When tetragonal Ir5 Rh1 V2(112) (P4/mmm) is calculated with r²SCAN, the surface energy is 2.72 J/m².